Calculated properties

amorphous SiO2 with 4.1 OH groups/nm², surface O atom (bonded to Si, and to O of the adsorbate; accepting an H bond from O; 2.0 Å below the adsorbate-free surface's top heavy atom) beside adsorbed atomic O, adsorbed at a surface density of 0.69 × 10¹⁴ per cm² by r2SCAN ΔSCF on r2SCAN+rVV10 geometries (remark: its lab check passed, but had no case like this; one small patch, and a learned potential made the glass; the surface is metastable, as it has a lower form; a bond of the surface opens) → initial-state contribution to the O 1s core-level shift relative to the substrate peak 1.71 eV
HfO2/SiO2 on Si(001) (model 2), O atom (bonded to 2 Si at 1.64 to 1.65 Å with an angle of 152°; 1.6 Å from the defect's centre; 0.1 Å into the Si from the Si/SiO2 interface at the channel's lower face) at a Si dangling bond (backed by two Si and one O) (charge 0; spin moment 1 μB; 0.6 Å into the Si from the Si/SiO2 interface at the channel's lower face) in a stack by PBEsol ΔSCF on HSE06 geometries (remark: atoms' shifts narrowly missed their lab check; one small model of the interface) → initial-state term of ΔEB(O 1s) relative to the same atom in the defect-free model 0.09 eV, contribution of final-state screening to the oxygen 1s XPS shift compared with the same atom without the defect -0.18 eV
fluorinated monoclinic HfO2(-111), with 18.3 F per nm², O atom (bonded to Ru; one of 3 alike) of intact adsorbed RuO4, coverage 0.76 per nm² by r2SCAN ΔSCF on r2SCAN+rVV10 geometries (remark: not checked against measurements; the surface is metastable, as it has a lower form; a bond of the surface opens) → O 1s CLS in the initial-state approximation, relative to O bonded to Ru in isolated RuO4 molecules 1.35 eV
monoclinic HfO2(001) film on an amorphous SiO2 substrate, O atom (bonded to 1 Si at 1.64 Å and 2 Hf at 2.15 to 2.19 Å; 2.4 Å from the defect's centre; 0.2 Å into the amorphous SiO2 from the interface) at an O vacancy (charge -1; spin moment 1 μB; 0.5 Å into the monoclinic HfO2 from the interface) in a stack by PBEsol ΔSCF on HSE06 geometries (remark: atoms' shifts narrowly missed their lab check; one small model of the interface) → initial-state term of ΔEB(O 1s) relative to the same atom in the defect-free model -0.32 eV, contribution of final-state screening to the oxygen 1s XPS shift compared with the same atom without the defect -0.12 eV
amorphous Al2O3 surface at a coverage of 7.2 F atoms per nm², surface O atom (bonded to Al, and to W of the adsorbate; level with the adsorbate-free surface's top heavy atom) beside intact adsorbed WF6, adsorbed at a surface density of 0.90 × 10¹⁴ per cm² by r2SCAN ΔSCF on r2SCAN+rVV10 geometries (remark: its lab check passed, but had no case like this; one small patch, and a learned potential made the glass; the surface is metastable, as it has a lower form; a bond of the surface opens) → initial-state contribution to the O 1s core-level shift relative to the substrate peak 1.63 eV
Si(111), with one CH3 on each top Si atom, O atom (in CO2; bonded to C) of reacted CO2 (turned into C2H3O2 (with CH3 from the slab, on Si)), coverage 0.87 per nm² by r2SCAN ΔSCF on r2SCAN+rVV10 geometries (remark: not checked against measurements; other products may be lower) → O 1s CLS in the initial-state approximation, relative to O bonded to C in isolated CO2 molecules -2.65 eV
clean MgO(100), O atom (bonded to O and 2 Mg of the surface) of adsorbed atomic O, adsorbed at a surface density of 0.71 × 10¹⁴ per cm² by r2SCAN ΔSCF on r2SCAN+rVV10 geometries (remark: not checked against measurements) → O 1s initial-state shift vs. O bound to 2 H in H2O(g) -0.88 eV
SiO2 on Si(001) under 1.5% biaxial tension, O atom (bonded to 2 Si at 1.63 to 1.65 Å with an angle of 132°; 3.1 Å from the defect's centre; 1.4 Å into the amorphous SiO2 from the interface) at a Si dangling bond (backed by three Si, a centre of the Pb family) (charge 0; spin moment 1 μB; 0.9 Å into the Si from the interface) in a stack by PBEsol ΔSCF on HSE06 geometries (remark: atoms' shifts narrowly missed their lab check; one small model of the interface) → initial-state component of the O 1s binding-energy shift, referenced to the average peak position inside the pristine a-SiO2 -0.04 eV, final-state relaxation component of the oxygen 1s photoemission shift from the average line inside the amorphous SiO2 before the defect is introduced -0.89 eV
bare Ge(100), with buckled dimers (p(2×2)), O atom (bonded to Mo, and to Ge of the surface) of intact adsorbed MoO2Cl2, coverage 0.78 per nm² by r2SCAN ΔSCF on r2SCAN+rVV10 geometries (remark: not checked against measurements) → O 1s CLS in the initial-state approximation, relative to O bonded to Mo in isolated MoO2Cl2 molecules -0.20 eV
clean h-La2O3(0001) surface, surface O atom (bonded to 2 La, and to Hf of the adsorbate; 1.1 Å above the adsorbate-free surface's top heavy atom) beside the adsorbed product of the step Hf(NMe2)4 → Hf(NMe2)3* + NMe2*, adsorbed at a surface density of 0.83 × 10¹⁴ per cm² by r2SCAN ΔSCF on r2SCAN+rVV10 geometries (remark: its lab check passed, but had no case like this; the substrate's O line converged slowly; the product may have lower forms) → initial-state contribution to the O 1s core-level shift relative to the substrate peak -0.06 eV
SiO2 on Si0.75Ge0.25(110) strained to Si, O atom (bonded to 2 Si at 1.63 to 1.67 Å with an angle of 127°; 3.2 Å from the defect's centre; 0.9 Å into the amorphous SiO2 from the interface) at a Si dangling bond (backed by two Si and one Ge) (charge 0; spin moment 1 μB; 0.9 Å into the Si0.75Ge0.25 from the interface) in a stack by PBEsol ΔSCF on HSE06 geometries (remark: atoms' shifts narrowly missed their lab check; one small model of the interface) → initial-state term of ΔEB(O 1s) relative to the same atom in the defect-free model -0.01 eV, contribution of final-state screening to the oxygen 1s XPS shift compared with the same atom without the defect -0.02 eV
model 4 of the polar SiO2/4H-SiC interfaces, O atom (bonded to 2 Si at 1.64 Å with an angle of 131°; 3.1 Å from the defect's centre; 0.9 Å into the amorphous SiO2 from the interface at the Si face (0001) of 4H-SiC) at a regular C-C bond with added H (charge 0; spin moment 1 μB; 1.0 Å into the 4H-SiC from the interface at the Si face (0001) of 4H-SiC) in a stack by PBEsol ΔSCF on HSE06 geometries (remark: atoms' shifts narrowly missed their lab check; one small model of the interface; the passivant doesn't stay bonded at the defect; the named bond stays whole, and another breaks) → initial-state component of the O 1s binding-energy shift, referenced to the average peak position inside the pristine a-SiO2 -0.20 eV, final-state relaxation component of the oxygen 1s photoemission shift from the average line inside the amorphous SiO2 before the defect is introduced -0.64 eV
a-Al2O3/a-InGaZn4O7 stack, O atom (bonded to 1 H at 0.97 Å, 1 Al at 1.80 Å and 1 Zn at 2.01 Å; bonded to the added H; 0.1 Å into the amorphous InGaZn4O7 from the interface) at C on O's site with added H (charge 0; spin moment 1 μB; 1.4 Å into the amorphous InGaZn4O7 from the interface) in a stack by PBEsol ΔSCF on HSE06 geometries (remark: atoms' shifts narrowly missed their lab check; one small model of the interface; includes a wider rearrangement of the stack; a lower structure may be missing) → initial-state term of ΔEB(O 1s) relative to the same atom in the defect-free model 1.72 eV, contribution of final-state screening to the oxygen 1s XPS shift compared with the same atom without the defect 0.09 eV
Hf0.5Zr0.5O2 on Si(001) with an interfacial SiO2 layer, O atom (bonded to 2 Si at 1.65 to 1.66 Å with an angle of 145°; 1.7 Å from the defect's centre; 0.1 Å into the Si from the Si/SiO2 interface at the channel's upper face) at a Si dangling bond (backed by two Si and one O) (charge 0; spin moment 1 μB; 0.6 Å into the Si from the Si/SiO2 interface at the channel's upper face) in a stack by PBEsol ΔSCF on HSE06 geometries (remark: atoms' shifts narrowly missed their lab check; one small model of the interface; includes this model's interface dipole) → initial-state part of the O 1s shift (relative to the mean line inside the amorphous SiO2 on the channel's upper face without the defect) 0.10 eV, final-state (screening) part of the O 1s shift (relative to the mean line inside the amorphous SiO2 on the channel's upper face without the defect) -1.22 eV
Si0.5Ge0.5(100)-2×1 with 1 ML of H (one on every dimer atom), O atom (in O2; bonded to O, and to Ge of the surface) of reacted O3 (split into O (on Si) and O2 (on Ge and Si)), adsorbed at a surface density of 0.82 × 10¹⁴ per cm² by r2SCAN ΔSCF on r2SCAN+rVV10 geometries (remark: not checked against measurements; one random arrangement of the alloy; other products may be lower) → ΔBE_initial(O 1s) vs O bonded to O in gas-phase O3 -1.82 eV
amorphous Si3N4 with 4.3 NH2 and 4.3 NH per nm², O atom (bonded to Ru, and to N of the surface) of intact adsorbed RuO4, coverage 0.86 per nm² by r2SCAN ΔSCF on r2SCAN+rVV10 geometries (remark: not checked against measurements; one small patch, and a learned potential made the glass; the surface is metastable, as it has a lower form; a bond of the surface opens) → O 1s CLS in the initial-state approximation, relative to O bonded to Ru in isolated RuO4 molecules -1.61 eV
hydroxylated monoclinic ZrO2(-111) surface (4.5 bridging OH/nm²), O atom (in C9H17N2O3Zr; bonded to 2 O) of the adsorbed product of the step O-Zr(C5H5)(NMe2)2* + O3 → O-Zr(NMe2)2(C5H5O3)* (earlier: ZrCp(NMe2)3 binds at O-H and loses NMe2 as HNMe2), adsorbed at a surface density of 0.75 × 10¹⁴ per cm² by r2SCAN ΔSCF on r2SCAN+rVV10 geometries (remark: its lab check passed, but had no case like this; the product may have lower forms) → initial-state contribution to the O 1s core-level shift relative to the substrate peak 3.44 eV
amorphous HfO2 on amorphous InGa3Zn2O8, O atom (bonded to 1 H at 0.97 Å, 1 Ga at 1.84 Å and 1 In at 2.19 Å; bonded to the added H; 2.3 Å into the amorphous InGa3Zn2O8 from the interface) at C on O's site with added H (charge +4; spin moment 1 μB; 1.0 Å into the amorphous InGa3Zn2O8 from the interface) in a stack by PBEsol ΔSCF on HSE06 geometries (remark: atoms' shifts narrowly missed their lab check; one small model of the interface; includes a wider rearrangement of the stack; atoms move off their sites; a lower structure may be missing) → initial-state term of ΔEB(O 1s) relative to the same atom in the defect-free model 1.08 eV, contribution of final-state screening to the oxygen 1s XPS shift compared with the same atom without the defect 0.98 eV
GaAs(110) with coadsorbed OH and H, one on each first-layer Ga and As atom, respectively, O atom (in ClMoO2; bonded to Mo; one of 2 alike) of the adsorbed product of the step O-H* + MoO2Cl2 → O-MoO2Cl* + HCl, adsorbed at a surface density of 0.74 × 10¹⁴ per cm² by r2SCAN ΔSCF on r2SCAN+rVV10 geometries (remark: not checked against measurements; the surface is metastable, as it has a lower form; the product may have lower forms) → O 1s CLS in the initial-state approximation, relative to O bonded to Mo in isolated MoO2Cl2 molecules -1.02 eV
ZnO(10-10) (wurtzite, clean surface), O atom (in ClMoO2; bonded to Mo, and to Zn of the surface) of the adsorbed product of the step MoO2Cl2 → MoO2Cl* + Cl*, adsorbed at a surface density of 0.75 × 10¹⁴ per cm² by r2SCAN ΔSCF on r2SCAN+rVV10 geometries (remark: not checked against measurements; the product may have lower forms) → O 1s CLS in the initial-state approximation, relative to O bonded to Mo in isolated MoO2Cl2 molecules -0.58 eV
ZnGaInO4 (space group No. 10), Ag at the Ga position (Ag_Ga), Ga and Zn ordered in rows, charge 0, atom: O with 1 Ag at 1.99 Å and 3 In at 2.23 to 2.26 Å, 2.0 Å from the defect by r2SCAN ΔSCF (remark: such values missed their lab check) → initial-state term of ΔEB(O 1s) (defective minus perfect crystal, same site) 0.72 eV
bixbyite In2O3 (space group No. 206), C–Ga complex (C_O–Ga_In), charge +2, on the In site with 6 O at 2.13 to 2.23 Å, atom: O with 1 C at 1.28 Å and 2 In at 2.26 to 2.40 Å, 1.3 Å from the defect by r2SCAN ΔSCF (remark: such values missed their lab check) → O 1s BE shift due to initial-state effects, relative to the perfect lattice 2.73 eV
cassiterite (SnO2), Os at the Sn position (Os_Sn), charge +2, atom: O with 1 Os at 1.87 Å and 2 Sn at 2.25 Å, 1.9 Å from the defect by r2SCAN ΔSCF (remark: such values missed their lab check) → O 1s BE shift due to initial-state effects, relative to the perfect lattice 2.15 eV
AlN(0001) with NH2 (θ = 3/4) and NH3 (θ = 1/4) coadsorbed on separate top-layer Al atoms, O atom (bonded to Mo; accepting an H bond from N; one of 2 alike) of intact adsorbed MoO2Cl2, adsorbed at a surface density of 1.00 × 10¹⁴ per cm² by r2SCAN ΔSCF on r2SCAN+rVV10 geometries (remark: not checked against measurements; the slab has an unscreened polarization field) → O 1s CLS in the initial-state approximation, relative to O bonded to Mo in isolated MoO2Cl2 molecules -1.62 eV